Computed values

We ran r2SCAN meta-GGA on Zr4BN3 (Pm-3m) and found that its superconducting gap is 0.81 meV, its gap spread is 62 %, its London penetration depth is 47 nm, its coherence length is 110 nm, its Sommerfeld coefficient with phonon enhancement is 8.9 mJ/(K² mol of formula units) and its states of both spins at Fermi level is 0.29 per eV per atom.
When Y3Au2 (P4/mbm) is calculated with PBEsol with spin–orbit coupling, the superconducting gap is 0.040 meV, the London penetration depth is 150 nm, the coherence length is 610 nm, the Sommerfeld coefficient with phonon enhancement is 14 mJ/(K² mol of formula units), the states of both spins at Fermi level is 0.83 per eV per atom and the plasma energy is 1.6 eV.
We ran r2SCAN meta-GGA on ZnPdY (P-62m) and found that its superconducting gap is 0.41 meV, its gap spread is 28 %, its London penetration depth is 67 nm, its coherence length is 120 nm, its Sommerfeld coefficient with phonon enhancement is 8.9 mJ/(K² mol of formula units) and its states of both spins at Fermi level is 0.75 per eV per atom.
When Ta5Se2 (I4/mmm) is calculated with PBEsol with spin–orbit coupling, the superconducting gap is 0.18 meV, the gap spread is 110 %, the London penetration depth is 69 nm, the coherence length is 300 nm, the Sommerfeld coefficient with phonon enhancement is 15 mJ/(K² mol of formula units) and the states of both spins at Fermi level is 0.60 per eV per atom.
We ran r2SCAN meta-GGA on Pt2RhSn (P4/mmm) and found that its superconducting gap is 0.038 meV, its London penetration depth is 70 nm, its coherence length is 1300 nm, its Sommerfeld coefficient with phonon enhancement is 9.0 mJ/(K² mol of formula units), its states of both spins at Fermi level is 0.68 per eV per atom and its plasma energy is 3.4 eV.
When PdLaSi (I4_1md) is calculated with r2SCAN meta-GGA, the superconducting gap is 0.67 meV, the gap spread is 42 %, the London penetration depth is 83 nm, the coherence length is 68 nm, the Sommerfeld coefficient with phonon enhancement is 7.4 mJ/(K² mol of formula units) and the states of both spins at Fermi level is 0.61 per eV per atom.
When Ti3N (R-3c) is calculated with r2SCAN meta-GGA, the superconducting gap is 0.55 meV, the gap spread is 35 %, the London penetration depth is 89 nm, the coherence length is 56 nm, the Sommerfeld coefficient with phonon enhancement is 11 mJ/(K² mol of formula units) and the states of both spins at Fermi level is 0.76 per eV per atom.
We ran GGA-PBEsol on Zr3As (P4_2/n) and found that its superconducting gap is 0.14 meV, its gap spread is 31 %, its London penetration depth is 150 nm, its coherence length is 150 nm, its Sommerfeld coefficient with phonon enhancement is 13 mJ/(K² mol of formula units) and its states of both spins at Fermi level is 0.91 per eV per atom.